formula  case  method  remark  smallest bond length d(Ir–Ir) [Å]  Ir-Ir bond length (max) [Å]  Ir–O bond length to the adsorbate [Å]
Ir(111), with a quarter layer of O in fcc hollows (2×2)  surface Ir atom (bonded to 9 Ir, and to O of the adsorbate; 1.2 Å below the adsorbate-free surface's top heavy atom; one of 2 alike) beside intact adsorbed hexafluoroacetylacetone (enol), coverage 0.98 per nm²  r2SCAN+rVV10  a bond of the surface opens  2.68  2.76  2.14